CH3CH(CH3)OH adsorbed on Co(0001) / rev-vdW-DF2 (remark: this method missed its lab check) / surface binding energy of the adsorbate, Eb (negative if bound) -0.70 eV / formation energy w.r.t. CH4(g) + H2O(g) + H2(g) 1.43 eV
HF on low-cristobalite SiO2(101) with OSiMe3 and OH densities of 2.4 and 2.4 per nm², respectively, adsorbed without dissociation, 0.61/nm² / RPA+rSE@PBEsol//r2SCAN+rVV10 (remark: not checked against measurements; one of several forms of this termination) / adsorption energy, negative when adsorption is favourable -0.61 eV
atomic Cl adsorbed on Rh(111) precovered with 7.0 Cl per nm², 1.01 nm² cell / optB88-vdW//rev-vdW-DF2 (remark: the same calculation in rev-vdW-DF2 missed its lab check on clean surfaces) / surface binding energy of the adsorbate, Eb (negative if bound) -2.53 eV / adsorption energy penalty vs. the clean surface (positive = weaker binding) 0.99 eV
pyrrole adsorbed on diamond(100)-(2×1), with one H on each dimer atom, adsorbed without dissociation, 0.99/nm² / RPBE-D3//r2SCAN+rVV10 (remark: not checked against measurements) / adsorption energy, negative when adsorption is favourable -0.33 eV
tris(N,N'-diisopropylformamidinato)indium adsorbed on bare Cu(111), adsorbed without dissociation, 0.67/nm² / r2SCAN+rVV10 (remark: this method missed its lab check) / adsorption energy, negative when adsorption is favourable -1.60 eV
F adatom on clean RuAl(110), surface concentration 1.00E14 cm-2 / r2SCAN+rVV10 (remark: this method missed its lab check) / adsorption energy, negative when adsorption is favourable -4.63 eV / adsorption energy relative to ½ F2 -3.77 eV
Ti(NMe2)4 adsorbed on bare β-Ga2O3(010), adsorbed without dissociation, 0.73/nm² / ωB97M-V//r2SCAN+rVV10 (remark: not checked against measurements; partly dissociated, with a bond stretched by over 18%; the surface is metastable, as it has a lower form; a bond of the surface opens) / adsorption energy, negative when adsorption is favourable -5.08 eV
SiH3(NiPr2) on fluorinated monoclinic HfO2(001) with F_br at 7.6 nm⁻², adsorbed without dissociation, 0.95/nm² / r2SCAN+rVV10 (remark: not checked against measurements; one of several forms of this termination; the surface is metastable, as it has a lower form) / adsorption energy, negative when adsorption is favourable -0.98 eV
BuOH adsorbed on amorphous Si3N4 with 4.3 NH2 and 4.3 NH per nm², coverage 0.86 per nm², intact / r2SCAN+rVV10 (remark: not checked against measurements; one small patch, and a learned potential made the glass; the surface is metastable, as it has a lower form) / adsorption energy, negative when adsorption is favourable -1.01 eV
AlCl3 on 1 ML H-capped 4H-SiC(0001) (one H atop each top Si), adsorbed without dissociation, 1.02/nm² / rev-vdW-DF2//r2SCAN+rVV10 (remark: not checked against measurements; counts from the monomer, though the vapour can be largely dimers) / adsorption energy, negative when adsorption is favourable -0.43 eV
SiCl4 adsorbed on bare Nb(110), coverage 0.81 per nm², intact / rev-vdW-DF2 (remark: the same calculation in r2SCAN+rVV10 missed its lab check; at best metastable, as a reacted form is lower in r2SCAN+rVV10) / adsorption energy, negative when adsorption is favourable -0.47 eV
CH4 on Si-terminated NiSi2(111) / rev-vdW-DF2 (remark: this method missed its lab check) / surface binding energy of the adsorbate, Eb (negative if bound) -0.12 eV
HfCl4 adsorbed on hydroxylated α-Al2O3(0001), with 5.1 terminal OH and 5.1 bridging OH per nm², coverage 0.73 per nm², intact / rev-vdW-DF2//r2SCAN+rVV10 (remark: not checked against measurements; a bond of the surface opens) / adsorption energy, negative when adsorption is favourable -1.73 eV
C2H2/IrAl(110) with mixed Al/Ir termination / optB88-vdW//rev-vdW-DF2 (remark: the same calculation in rev-vdW-DF2 missed its lab check) / surface binding energy of the adsorbate, Eb (negative if bound) -2.60 eV / energy of formation from CH4(g) and H2(g) 1.83 eV
SiH4 on Co/Si-terminated CoSi(100) at an initial Co adatom coverage of 20.5 × 10¹⁴ cm⁻², slab area 1.17 × 10⁻¹⁴ cm² per cell / rev-vdW-DF2 (remark: this method missed its lab check on clean surfaces; it may split as it lands) / surface binding energy of the adsorbate, Eb (negative if bound) -1.71 eV
BH3(ad) on a Ru(0001) slab preloaded with 2.5 acac ligands per nm², 1.59 nm² cell, acac: acetylacetonate / RPBE//rev-vdW-DF2 (remark: the same calculation in rev-vdW-DF2 missed its lab check on clean surfaces) / surface binding energy of the adsorbate, Eb (negative if bound) -1.97 eV
atomic F adsorbed on bare Pd(111), coverage 0.95 per nm² / RPBE (remark: the same calculation in r2SCAN+rVV10 missed its lab check) / adsorption energy, negative when adsorption is favourable -2.91 eV / adsorption energy relative to ½ F2 -1.92 eV
H2 on Mo(110) precovered with 2.3 ethylbenzene molecules per nm², 1.75 nm² cell, PhEt: ethylbenzene / optB88-vdW//rev-vdW-DF2 (remark: the same calculation in rev-vdW-DF2 missed its lab check on clean surfaces; it may split as it lands) / surface binding energy of the adsorbate, Eb (negative if bound) -0.38 eV
hexafluoroacetylacetone (enol) adsorbed on Si(100)-(2×1), with one OH and one H on each dimer, and every OH on the same side of the row, adsorbed without dissociation, 0.85/nm² / ωB97M-V//r2SCAN+rVV10 (remark: not checked against measurements; at best metastable, as a reacted form is lower in r2SCAN+rVV10) / adsorption energy, negative when adsorption is favourable -0.68 eV
AsH3 adsorbed on bare monoclinic ZrO2(-111), coverage 0.75 per nm², intact / RPBE-D3//r2SCAN+rVV10 (remark: not checked against measurements) / adsorption energy, negative when adsorption is favourable -0.52 eV
PH3 adsorbed on amorphous InGaZnO4 with 6.9 OH per nm², coverage 0.86 per nm², intact / ωB97M-V//r2SCAN+rVV10 (remark: not checked against measurements; one small patch, and a learned potential made the glass; the surface is metastable, as it has a lower form) / adsorption energy, negative when adsorption is favourable -0.46 eV
CF2 adsorbed on fluorinated anatase TiO2(101), with 5.2 terminal F and 5.2 bridging F per nm², adsorbed without dissociation, 0.86/nm² / ωB97M-V//r2SCAN+rVV10 (remark: not checked against measurements; at best metastable, as a reacted form is lower in r2SCAN+rVV10) / adsorption energy, negative when adsorption is favourable -0.13 eV
HfCl4 adsorbed on Ge(100)-(2×1), with one Cl on each dimer atom, coverage 0.78 per nm², intact / HSE06-D3//r2SCAN+rVV10 (remark: not checked against measurements) / adsorption energy, negative when adsorption is favourable -0.52 eV
ZnEt2 adsorbed on a free monolayer of MoS2, coverage 0.72 per nm², intact / RPA@PBEsol//r2SCAN+rVV10 (remark: not checked against measurements) / adsorption energy, negative when adsorption is favourable -0.39 eV
EtSH adsorbed on hydroxylated bixbyite In2O3(111), with 3.4 bridging OH per nm², adsorbed without dissociation, 0.56/nm² / rev-vdW-DF2//r2SCAN+rVV10 (remark: not checked against measurements; at best metastable, as a reacted form is lower in r2SCAN+rVV10) / adsorption energy, negative when adsorption is favourable -0.69 eV
Al(CH3)3 adsorbed on Al/Ni-terminated NiAl(110) precovered with 3.2 CH2CHCH2 per nm², 0.94 nm² cell / rev-vdW-DF2 (remark: this method missed its lab check on clean surfaces) / surface binding energy of the adsorbate, Eb (negative if bound) -0.61 eV
adsorbed WCl3 on W(110) / optB88-vdW//rev-vdW-DF2 (remark: the same calculation in rev-vdW-DF2 missed its lab check; some starts fell apart, so it may be short-lived) / surface binding energy of the adsorbate, Eb (negative if bound) -5.67 eV / formation energy referenced to solid W and gas-phase HCl and H2 -4.01 eV
N2 adsorbed on Al-terminated θ-CuAl2(001) / RPBE//rev-vdW-DF2 (remark: the same calculation in rev-vdW-DF2 missed its lab check; the surface itself rearranges) / surface binding energy of the adsorbate, Eb (negative if bound) 0.28 eV / energy of formation from NH3(g) and H2(g) 1.89 eV
hexafluorobutadiene adsorbed on bare AlN(10-10), adsorbed without dissociation, 1.08/nm² / rev-vdW-DF2//r2SCAN+rVV10 (remark: not checked against measurements; at best metastable, as a reacted form is lower in r2SCAN+rVV10) / adsorption energy, negative when adsorption is favourable -2.65 eV
SiBr4* on Si-terminated t-MoSi2(112) / r2SCAN+rVV10//rev-vdW-DF2 (remark: the same calculation in rev-vdW-DF2 missed its lab check) / surface binding energy of the adsorbate, Eb (negative if bound) -0.56 eV / formation energy w.r.t. HBr(g) + SiH4(g) + H2(g) -3.69 eV
HCHO adsorbed on bare TiN(100), coverage 0.86 per nm², intact / vdW-DF2 (remark: the same calculation in r2SCAN+rVV10 missed its lab check) / adsorption energy, negative when adsorption is favourable -1.30 eV
hexafluoroacetylacetone (enol) adsorbed on hydroxylated wurtzite ZnO(10-10), with 3.0 terminal OH, 3.0 bridging OH and 3.0 H2O per nm², coverage 0.75 per nm², intact / HSE06-D3//r2SCAN+rVV10 (remark: not checked against measurements; at best metastable, as a reacted form is lower in r2SCAN+rVV10) / adsorption energy, negative when adsorption is favourable -0.54 eV